Calculated properties

r²SCAN+rVV10 predicts that an O atom (in C2H6HfO2; bonded to C and Hf; accepting an H bond from O; one of 2 alike) of the adsorbed product of the step O-H* + O-Hf(OMe)3* → (O)2Hf(OMe)2* + MeOH (earlier: Hf(OMe)4 monomer binds at O-H and loses OMe as MeOH) on amorphous SiO2 bearing 4.1 OH groups per square nanometer (surface coverage 0.69 nm⁻²) (remark: one small patch, and a learned potential made the glass; the surface is metastable, as it has a lower form; the product may have lower forms) has a r(O-C) of 1.41 Å, a r(O-Hf) of 2.01 Å, a H-to-acceptor distance in the hydrogen bond received from oxygen of 1.66 Å and a height along the surface normal, measured from the adsorbate-free slab's topmost heavy atom of 0.7 Å.